Computed values

According to DFT (r2SCAN), Ti₆MnCo₅ (Immm, orthorhombic) has a maximum ρλ over the transport axes of 18.8 ×10⁻¹⁶ Ω m² and a spin polarization of the current of 27 %.

According to r2SCAN+rVV10, La3P2S (Immm) has a maximum ρλ over the transport axes of 30.1 ×10⁻¹⁶ Ω m².

According to DFT (r2SCAN), SrCu₂GaSi (Imm2, orthorhombic) has a maximum ρλ over the transport axes of 15.0 ×10⁻¹⁶ Ω m².

According to DFT (r2SCAN), Sr2Pt3SnGe4 (P-4m2) has a maximum ρλ over the transport axes of 41.5 ×10⁻¹⁶ Ω m².

At the DFT (r2SCAN) level, HfTiInC (P3̄m1, trigonal) shows a maximum ρλ over the transport axes of 83.9 ×10⁻¹⁶ Ω m².

At the DFT (r2SCAN) level, Ca₃Pd₃Tl₂Pb (Amm2, orthorhombic) shows a maximum ρλ over the transport axes of 23.8 ×10⁻¹⁶ Ω m².

According to DFT (r2SCAN), Co₂NiIr (I4̄m2, tetragonal) has a maximum ρλ over the transport axes of 8.38 ×10⁻¹⁶ Ω m² and a spin polarization of the current of 26 %.

According to DFT (r2SCAN), MgZr₂In₂ (P4/mbm, tetragonal) has a maximum ρλ over the transport axes of 38.6 ×10⁻¹⁶ Ω m².

According to DFT (r2SCAN), V₄As₂N (Pbam, orthorhombic) has a maximum ρλ over the transport axes of 19.2 ×10⁻¹⁶ Ω m² and a spin polarization of the current of -16 %.

According to DFT (r2SCAN), Ca₂Rh₂Zn (C2/c, monoclinic) has a maximum ρλ over the transport axes of 29.8 ×10⁻¹⁶ Ω m².

According to DFT (r2SCAN), Ca3Ta3MoN8 (R-3m) has a maximum ρλ over the transport axes of 64.2 ×10⁻¹⁶ Ω m².

At the DFT (r2SCAN) level, Sc₃Ir₂Zn₃ (P6̄2m, hexagonal) shows a maximum ρλ over the transport axes of 12.9 ×10⁻¹⁶ Ω m².

According to DFT (r2SCAN), Ti₃Pd₄Zn₂ (C2/m, monoclinic) has a maximum ρλ over the transport axes of 28.6 ×10⁻¹⁶ Ω m².

At the DFT (r2SCAN) level, Ba₂AgSn₃ (Fmmm, orthorhombic) shows a maximum ρλ over the transport axes of 225 ×10⁻¹⁶ Ω m².

At the DFT (r2SCAN) level, BaAuZn2Sn (I4mm) shows a maximum ρλ over the transport axes of 18.6 ×10⁻¹⁶ Ω m².

At the DFT (r2SCAN) level, TiNb₃Ga₂ (Cmmm, orthorhombic) shows a maximum ρλ over the transport axes of 18.3 ×10⁻¹⁶ Ω m².